r²SCAN gives an In atom (bonded to 5 O; 3.92 Å from the defect) at interstitial H (charge -1; as H on metal; nearest metals Zn at 1.7 Å, In at 1.9 Å, Zn at 2.5 Å, Ga at 3.0 Å and In at 3.1 Å) in amorphous In-Ga-Zn-O (In:Ga:Zn = 3:1:1) (remark: such values missed their lab check, which had only other elements; a learned potential made the glass; usually not the lowest form at this charge) a ¹¹⁵In quadrupole coupling C_Q (eQV_zz/h) of -376 MHz and a η (EFG) of 0.59.
HSE06 on r2SCAN geometries gives an In atom (bonded to 5 O at 2.06 to 2.19 Å) in amorphous In-Ga-Zn oxide (In:Ga:Zn = 2:2:1) (defect-free, quenched sample 6) (remark: such values missed their lab check, which had only other elements; a learned potential made the glass) a ¹¹⁵In quadrupole coupling C_Q (eQV_zz/h) of 219 MHz.